Simulation summary

Cl12 Re1 Se2 in Fdd2, #43 | r2SCAN+rVV10 | m$_{e}$* (DOS): 7.6 m_e | N$_{c}$ at 300 K: 5.3e+20 cm⁻³ | gap to the next-higher conduction band in the same spin channel: 0.02 eV | density-of-states mass m$_{d}$* for holes: 15 m_e | effective density of states at the valence band edge at 300 K: 1.5e+21 cm⁻³ | valence-band separation E$_{v1}$ − E$_{v2}$ within the VBM spin channel: 0.03 eV
HgEuKSb in F$\bar{4}$3m, cubic | r2SCAN+rVV10 | m$_{e}$* (DOS): 0.97 m_e | N$_{c}$ at 300 K: 2.4e+19 cm⁻³ | gap to the next-higher conduction band in the same spin channel: 0.60 eV | energy offset to the CBM of the other spin channel: 0.25 eV | effective hole mass: 1.1 m_e | density-of-states mass m$_{d}$* for holes: 4.7 m_e